{"formula": "MgZnBe2Te4", "sg": "P21", "xc": "DFT (r2SCAN)", "atomic volume [A^3/atom]": 26.6}